Computed values

| Crystal | Symmetry | Case | Functional | Surface formation energy [J m⁻²] |
|---|---|---|---|---|
| L12 Pt₃Pb(221) slab | - | - | r²SCAN | 1.13 |
| TaNi | R-3m | (0001) surface | r²SCAN | 2.44 |
| cubic La₄Ge₃(100) slab | I-43d, no. 220 | - | r2SCAN+rVV10 | 1.17 |
| rhombohedral ordered Ga₀.₅Al₀.₅O(0001) slab | R-3m, no. 166 | - | r²SCAN | 0.85 |
| perovskite cadmium metastannate(012) slab | - | - | r²SCAN | 1.42 |
| orthorhombic Ta₅MoTe₄(010) slab | Cmmm, no. 65 | - | r2SCAN+rVV10 | 0.25 |
| monoclinic GdCuCd₇Zn₇Te₈Se₈(31-1) slab | Cm, no. 8 | - | r2SCAN+rVV10 | 0.46 |
| cubic Mo₃Pd₂₅In₄(210) slab | Pm-3m, no. 221 | - | r²SCAN | 1.85 |
| tetragonal Ir₃PtP₂(001) slab | I4₁md, no. 109 | - | GGA-PBEsol | 1.89 |
| monoclinic Ca₂HfSiO₆(111) slab | P2₁/c, no. 14 | - | r²SCAN | 1.48 |
| orthorhombic Ta₄CN₃(100) slab | Fmm2, no. 42 | - | r²SCAN | 3.17 |
| montroydite (mercuric oxide) | Pnma, no. 62 | (010)-oriented surface | r2SCAN+rVV10 | 0.38 |